wurtzite BP in P63mc, -2% biaxial strain in the (0001) plane | PBEsol on HSE06 bands+SOC | hole mobility at 300 K (normal to the strained plane): 1608 cm²/(V s) [lab value: unstrained BP (sphalerite, F-43m): hole mobility = 70 cm²/(V s) (300 K, low-temperature form)]
B4N3P in Cm, biaxial ε∥ = -0.5%, (001) plane | PBEsol on HSE06 bands+SOC (remark: doubtful) | hole mobility at 300 K (normal to the strained plane): 246.1 cm²/(V s)
wurtzite BeTe in P6_3mc, biaxial ε∥ = -1.2%, (0001) plane | PBEsol on HSE06 bands+SOC | hole mobility at 300 K (normal to the strained plane): 458.0 cm²/(V s) [lab value: unstrained BeTe (zincblende, F-43m): hole mobility = 20 cm²/(V s) (298 K)]
ZrAuIn in F-43m, biaxial ε∥ = -2.25%, (111) plane | PBEsol on HSE06 bands+SOC (remark: doubtful) | hole mobility at 300 K (normal to the strained plane): 70.56 cm²/(V s)